First-principles data

The Au(Ir) defect in CoIrSi4 (P4/mmm) (1 out of 4) was studied in GGA-PBEsol, where its substitution energy equals 1.64 eV. Pd substituting for Sn in Au5Sn (R32) (1 in 4) was studied in PBEsol+DMFT, where its largest paramagnetic-state d-shell local moment at long times equals 0.021 Bohr magnetons and its largest instantaneous d-shell magnetic moment equals 0.615 Bohr magnetons.